outward diffusion of S at the Ti(0001) surface, 1.9 S atoms/nm², from its most stable site 2.15 to 4.3 Å deep to that up to 2.15 Å deep by RPBE on rescaled rev-vdW-DF2 geometries (remark: not checked against measurements; magnetic, but relaxed without spin) -> Ea (overall, without ZPE) 1.68 eV
cubic Si (space group Fd-3m, No. 227), Ga_Si at the 60° perfect dislocation, Burgers vector 1/2⟨110⟩, line along ⟨110⟩, glide plane (111), core structure: glide set, with a 5/7 ring and its core atoms paired along the line, one defect per 15.4 Å of line by HSE06 on r2SCAN geometries (remark: the same calculation in r2SCAN missed its lab check) -> binding energy to the dislocation (positive = attractive) at a Fermi level 0.23 eV above the VBM 0.66 eV, binding energy to the dislocation (positive = attractive) at a Fermi level 0.73 eV above the VBM 0.66 eV
the aqueous cleavage of the Si-N bond of Si(NH2)2(OH)-N(SiH3)2 (a cluster model of silicon nitride) by H3PO4 with H3O⁺, 3 further explicit waters, etchant at 1 mol/L, its parts already together, associative path by ωB97M-V/C-PCM//B3LYP-D4 (remark: this method missed its lab check; the change with temperature is unreliable; probably overstates the barrier, as another protonated group would leave first; ωB97M-V's Si-N barriers are far below those from measured etch rates) -> log10 of the Eyring rate constant per bond (s⁻¹) at 80 °C and 1 M preassociated etchant 6.4, log10 of the Eyring rate constant per bond (s⁻¹) at 160 °C and 1 M preassociated etchant 7.5
non-crystalline In–Ga–Zn oxide with [In]:[Ga]:[Zn] = 2:1:1, O atom (neighbours In at 2.07 Å (which has 7 O), In at 2.11 Å (5 O), In at 2.11 Å (5 O); 2.39 Å from the defect) at an O vacancy holding one H (charge -1; as H on metal; the missing O was bonded to 1 In, 2 Ga and 1 Zn; nearest metals Ga at 1.6 Å, Ga at 1.6 Å, Zn at 2.1 Å, In at 2.1 Å and In at 3.7 Å) by LAK on r2SCAN geometries (remark: such values missed their lab check; a learned potential made the glass; it may ionize in a larger cell; metals trap two of the electrons, and in HSE06 such forms are almost never as stable as charge +1) -> ¹⁷O quadrupolar coupling constant C_Q 5.07 MHz, η (EFG) 0.30
rock salt GaN with Be on 8.33% of the cation sites and Zr on 8.33% of the cation sites, stress-free, one quasi-random Ga40Be4Zr4N48 cell by r2SCAN+rVV10 -> effective coordination number of gallium 5.8, average bond length of Ga 2.103 Å, effective coordination number of zirconium 5.8, average bond length of Zr 2.184 Å, effective coordination number of beryllium 3.0, average bond length of Be 1.718 Å
F2 on alpha-cristobalite SiO2(101) bearing 4.9 surface F per nm², not dissociated, surface concentration 0.61E14 cm-2 by r2SCAN+rVV10 (remark: not checked against measurements) -> adsorbate binding energy Eb (more negative = stronger binding) -0.19 eV
cubic MgZn3Se4 (space group P-43m, No. 215), Ar in an interstitial position, ordered alloy by HSE06 (remark: the carriers may be the host's own; a lower state may be missing; the guest may have taken a host atom's site; a further charge may be stable; this method missed its lab check) -> highest stable defect charge state 2 e
reactant-side complex of gas-phase oxygen transfer RuH2(PF3)3 + N2O → RuH2(O)(PF3)3 + N2, total electron spin 0 by PBE0-D3(BJ)//ωB97X-D3(BJ) (remark: not checked against measurements) -> 298 K enthalpy referenced to the isolated reactants -75.7 kJ/mol
cubic SiC (space group F-43m, No. 216), under equibiaxial tensile strain in the (111) plane, relaxed along the normal by RPBE -> mean in-plane true stress σ∥ (biaxial ε = 24%) 41.2 GPa
HF2⁻-mediated Si–Ge bond scission in the SiGe model cluster Si(GeH3)(OH)F-GeH3 in water, 3 additional explicit water molecules, 1 M etchant, associative mechanism by LC-ωPBE-D3(BJ)/SMD//B3LYP-D4 (remark: this method missed its lab check; the change with temperature is unreliable; the vibrations don't confirm a saddle; ωB97M-V's barriers for Ge and SiGe are far above those from measured etch rates) -> log10 k (Eyring, per bond, k in s⁻¹, 80 °C, 1 M etchant) 2.0
hexagonal La2O3, substitutional C impurity at the La site, spin-polarized, total moment 3 μB at charge state +4 and 2 μB at charge state +3, not the lowest-energy structure but a metastable one at charge state +3 by HISS (remark: it has rearranged away from the named sites; the same atoms are lower as another defect; the spin is unsure; the host also self-traps holes; such values missed their lab check) -> E_abs for hole photoemission to the valence band from q = +4 (vertical) 2.15 eV
single Ta adatom at an A step (with a square microfacet) of Ir(111) by transition-state theory on PBEsol with r2SCAN+rVV10's prefactor (remark: the same calculation in r2SCAN+rVV10 missed its lab check on barriers) -> single-path hop rate of a step-attached adatom along the step foot at 25 °C 2.2e-05 s⁻¹, single-path hop rate of a step-attached adatom along the step foot at 100 °C 0.062 s⁻¹, single-path hop rate of a step-attached adatom along the step foot at 250 °C 520 s⁻¹, single-path hop rate of a step-attached adatom along the step foot at 400 °C 79000 s⁻¹
cubic CaF2 (space group Fm-3m, No. 225), substitutional La impurity at the Ca site neighboring a substitutional Na impurity at the Ca site, lowest-energy configuration for each charge state by DD-r2SCAN (remark: not checked against measurements) -> lowest eigenvalue of the elastic dipole tensor in charge state 0 (positive for lattice expansion) 5.9 eV, intermediate principal elastic dipole component, charge 0 (sign convention: positive = expansive) 6.3 eV, highest principal component of the elastic dipole tensor, P_max (charge state 0, positive for expansion of the host) 6.8 eV
amorphous HfO2 with 6.7 OH per nm², surface O atom (bonded to H and 3 Hf; 2.5 Å below the adsorbate-free surface's top heavy atom) beside intact adsorbed SiMe2Cl2, coverage 0.84 per nm² by PBEsol ΔSCF on r2SCAN+rVV10 geometries (remark: its lab check passed, but had no case like this; one small patch, and a learned potential made the glass; at best metastable, as a reacted form is lower; a bond of the surface opens) -> EB(O 1s) (adsorbate-free surface E_vac = 0, calibrated to one experimental line) 536.92 eV, XPS chemical shift of O 1s from the substrate component 2.41 eV
surface step CCHCH2O* + O* → CCHCHO* + OH* on the (111) face of platinum by RPBE//rev-vdW-DF2 -> activation energy relative to the separately adsorbed reactants 1.17 eV
alpha-GaN, substitutional Zn impurity at the Ga site neighboring F in an interstitial position, lowest-energy configuration for each charge state by HSE06 (remark: the pair may not be bound; not checked against measurements) -> relaxation volume of the defect with charge -2, electron chemical potential at the VBM 11.0 Å3, relaxation volume for q = -2, EF at the CBM -1.2 Å3, strain derivative of the defect formation energy, dE_f/dε, for biaxial tension in the (001) plane, q = -2, EF at the VBM -172 meV/%, strain derivative of the defect formation energy for uniaxial stress along [100] (tensile strain positive), charge state -2, EF at the VBM, minimum over defect orientations -66 meV/%, maximum strain derivative of the defect formation energy over orientations, uniaxial tension along [100], charge state -2, Fermi level at the VBM -55 meV/%